First-principles data

At the r²SCAN level, hexagonal Zr₂Se [P6₃/mmc] shows a lattice constant a of 3.510 Å and a lattice constant c of 12.34 Å.